r2SCAN gives S on O's site in ZrO2 (Pca21) (on the 4a site with 3 Zr + 1 O neighbours at a mean 2.23 Å) a distance from the S atom to its nearest neighbour, O (charge +4) of 1.59 Å, a displacement of the S atom from the lattice site (charge +4) of 1.21 Å, a distance from the S atom to its nearest neighbour, O (charge +2) of 1.69 Å and a displacement of the S atom from the lattice site (charge +2) of 0.26 Å.

HSE06 gives sulfur on the oxygen site (SO) in ζ-Nb2O5 (8f Wyckoff site, 2 Nb neighbours, mean distance 1.94 Å) a distance from the S atom to its nearest neighbour, O (charge +6) of 1.48 Å, a displacement of the S atom from the lattice site (charge +6) of 1.58 Å, a distance from the S atom to its nearest neighbour, O (charge +4) of 1.55 Å, a displacement of the S atom from the lattice site (charge +4) of 1.52 Å, a distance from the S atom to its nearest neighbour, Nb (charge 0) of 2.18 Å and a displacement of the S atom from the lattice site (charge 0) of 0.47 Å.